Computed values

* rubidium gallium chromium oxide RbGaCr2O8 (space group C2/m): r2SCAN meta-GGA Δa/a0 in percent at a ΔV/V0 of 1% 0.53, relative change in lattice constant b (%) for a volume expansion of 1% -0.01, per cent change in c-axis length for a unit-cell volume change of 1 per cent 0.42
* ordered Mg0.5Zn0.5O (space group Pmc2_1), negative charge carriers (e⁻): PBEsol on HSE06 bands maximum phonon energy 83 meV
* Cu2InAlS4 (space group I-42m): r2SCAN meta-GGA NLO coefficient d_powder 4.92 pm/V, maximum SHG coefficient d for parallel pump and harmonic polarizations 6.73 pm/V, Miller's delta 0.024 pm/V
* K3V(O2)4 (space group I-42m): r2SCAN meta-GGA electron polaron coupling constant α 11.8, hole Fröhlich coupling constant 12.7, mean energy of the longitudinal polar phonons 29 meV